Calculated properties

## Cu1 I3 (space group #2), neutral O_i defect, 32-atom supercell
HSE06 results
density of states within about 0.4 eV of the Fermi level: 0.382 states/eV per atom

## Ni6 Ta1 V1 (space group #25)
SCAN+rVV10 results
density of states within about 0.4 eV of the Fermi level: 0.719 states/eV per atom

## ordered Hf0.5Zr1.5TaN3 (space group #8)
optPBE-vdW results
density of states within about 0.4 eV of the Fermi level: 0.347 states/eV per atom

## Hf9TiIn2 (space group P4/mmm), neutral H interstitial, 24-atom cell
r2SCAN results
largest shift of a host atom: 0.037 Å